Calculated properties

MnPtTiZn (I-4m2, No. 119) was studied in DFT-r2SCAN (remark: doubtful: it includes the strain energy of another functional's geometry), where its formation energy equals -0.5 eV/atom.
Within DFT-r2SCAN, CoGa2SSe3 (P1, No. 1) (remark: not the ground state) is found to have a formation energy of -0.6 eV/atom.
Within DFT-HSE06, La6PSb3Se2 (C2/m, No. 12) is found to have a formation energy of -1.8 eV/atom.
CCrHf4N4 (I4mm, No. 107) was studied in MACE-MPA-0 (machine-learned potential), where its formation energy equals -1.4 eV/atom.
Within DFT-r2SCAN, BaCaPb (P4/nmm, No. 129) is found to have a formation energy of -0.8 eV/atom.
Within DFT-r2SCAN, Ag4Bi (C2/m, No. 12) is found to have a formation energy of 0.1 eV/atom.
Within MACE-MPA-0 (machine-learned potential), CoPtSi2 (P2_1, No. 4) is found to have a formation energy of -0.5 eV/atom.
Within DFT-HSE06, Pd5TaZn4 (P4/mmm, No. 123) is found to have a formation energy of -0.7 eV/atom.
AgAs2AuK2Rb2 (Pm, No. 6) was studied in DFT-PBEsol, where its formation energy equals -0.4 eV/atom.
BaC5LaTi2 (P4/mmm, No. 123) was studied in SevenNet-l3i5 (machine-learned potential), where its formation energy equals 0.5 eV/atom.
Within DFT-HSE06, AgO4TaZn (I-4, No. 82) is found to have a formation energy of -1.9 eV/atom.
Within DFT-PBEsol, Co3Cu2Fe3 (Cmmm, No. 65) is found to have a formation energy of 0.1 eV/atom.
Within DFT-r2SCAN, Ga5Al2N5Sb2 (R3m) is found to have a formation energy of -0.5 eV/atom.
Experiment gives TiO2 (P42/mnm) a formation enthalpy of -945 kJ/mol (rutile, 298 K). Within DFT-r2SCAN, rutile TiO2 (P42/mnm) is found to have a formation energy of -3.4 eV/atom.
Within DFT (LDA), CF4 phase II (remark: doubtful: it includes the strain energy of another functional's geometry) is found to have a formation energy of -2.0 eV/atom.
Within DFT-HSE06, AgGePd2 (P4/mmm, No. 123) (remark: doubtful: it includes the strain energy of another functional's geometry) is found to have a formation energy of -0.3 eV/atom.
AuCuNNi2 (P4/mmm, No. 123) was studied in PET-OMat-S (machine-learned potential), where its formation energy equals 0.0 eV/atom.
K2Sb2Se3Te (P1, No. 1) was studied in PET-OMat-S+D3(BJ) (machine-learned potential), where its formation energy equals -0.6 eV/atom.
Within DFT-HSE06, NbRu5Si4 (P4/mmm, No. 123) is found to have a formation energy of -0.8 eV/atom.
Pd5ZnZr (P4/mmm, No. 123) was studied in DFT-HSE06, where its formation energy equals -0.8 eV/atom.
AsAu5Ba2Sb2 (P-4m2, No. 115) was studied in DFT-PBEsol, where its formation energy equals -0.5 eV/atom.
Pt2Ti2MoWS12 (C2) was studied in r2SCAN+rVV10 (remark: doubtful: it includes the strain energy of another functional's geometry), where its formation energy equals -0.8 eV/atom.
HgLi2S2SnTe2 (C2, No. 5) was studied in DFT-r2SCAN, where its formation energy equals -0.7 eV/atom.
Within DFT-r2SCAN, BaO6PbV2 (P4/mmm, No. 123) is found to have a formation energy of -2.6 eV/atom.
As3In4Na4P (P1, No. 1) was studied in DFT-r2SCAN, where its formation energy equals -0.5 eV/atom.
AsLiSr (P6_3/mmc, No. 194) was studied in DFT-PBEsol, where its formation energy equals -1.0 eV/atom.
Within DFT-PBEsol, ScWO4 (I41/a) is found to have a formation energy of -2.6 eV/atom.
CrS4Zn2 (Aem2, No. 39) was studied in r2SCAN+rVV10 (remark: doubtful: it includes the strain energy of another functional's geometry), where its formation energy equals -0.6 eV/atom.
LiNa2S4Sb (C2, No. 5) was studied in DFT-PBEsol, where its formation energy equals -0.8 eV/atom.
Ni2In3Bi (Fmm2) was studied in DFT-r2SCAN, where its formation energy equals -0.1 eV/atom.
Cs2CoF5 (P4/mmm) was studied in DFT-PBEsol, where its formation energy equals -2.4 eV/atom.
AgFeRh (P4/nmm, No. 129) was studied in SCAN+rVV10 (remark: not the ground state; doubtful: it includes the strain energy of another functional's geometry), where its formation energy equals 0.1 eV/atom.